Calculated properties

* orthorhombic Ga4AlSb4As (Imm2): DFT (LDA) calculated energy gap 0.2 eV
* cubic HfRhCuSn (F-43m): SevenNet-0 (machine-learned potential) ΔE_f -0.5 eV/atom
* tetragonal Al4SnSiTe2 (I-4): DFT (PBEsol) bulk elastic modulus 51 GPa
* tetragonal platinum monoboride (PtB) (I41/amd), same cell size and shape as NiB: hybrid DFT (HSE06) calculated energy gap 0.0 eV